At the GGA-PBE level, Ag1 F6 Na5 [No. 10] (under uniaxial strain of +1.6% in the [100] direction) shows a m$_e$* of 0.70 mₑ.